Calculated properties

When an O atom (bonded to 2 In and 2 Ga; 3.15 Å from the defect) at interstitial H (charge +1; as a hydroxyl; nearest metals Ga at 2.4 Å, Ga at 2.5 Å, In at 2.6 Å, In at 2.9 Å and In at 3.1 Å) in indium gallium oxide (amorphous, 1 In per 2 Ga) is calculated with r2SCAN (remark: such values missed their lab check; a learned potential made the glass), the ¹⁷O quadrupolar coupling constant C_Q is -2.98 MHz and the EFG asymmetry parameter η is 0.83.
We ran r2SCAN on an O atom (bonded to 1 In and 2 Ga; to 2 In and 2 Ga without the defect; 2.76 Å from the defect) at an O vacancy holding one H (charge -1; as H on metal; the missing O was bonded to 2 In and 1 Ga; nearest metals Ga at 1.7 Å, In at 2.3 Å, In at 2.4 Å, Ga at 3.1 Å and In at 3.2 Å) in indium gallium oxide (amorphous, 1 In per 1 Ga) (remark: such values missed their lab check; a learned potential made the glass; metals trap two of the electrons, and in HSE06 such forms are almost never as stable as charge +1) and found that its ¹⁷O quadrupolar coupling constant C_Q is 5.08 MHz and its EFG asymmetry parameter η is 0.20.
We ran r2SCAN on an O atom (neighbours Ga at 1.90 Å (which has 3 O), Ga at 1.91 Å (4 O), Zn at 2.17 Å (5 O), In at 2.19 Å (5 O); 2.96 Å from the defect) at an O vacancy (charge 0; the missing O was bonded to 1 In and 2 Ga; nearest metals Ga at 1.5 Å, Ga at 1.6 Å, In at 2.7 Å, Zn at 3.3 Å and In at 3.5 Å) in amorphous InGaZnO_x (In/Ga/Zn molar ratio 1/3/2) (remark: such values missed their lab check; a learned potential made the glass; the sign means little, as η is near 1) and found that its ¹⁷O quadrupolar coupling constant C_Q is -3.15 MHz and its EFG asymmetry parameter η is 0.86.
When an O atom (bonded to 1 In and 2 Ga at 1.82 to 2.24 Å) in low-density non-crystalline InGaZnO4 (mass density 5.24 g/cm³) (defect-free, melt-quenched sample 6) is calculated with LAK on r2SCAN geometries (remark: such values missed their lab check; a learned potential made the glass), the ¹⁷O quadrupolar coupling constant C_Q is 4.71 MHz.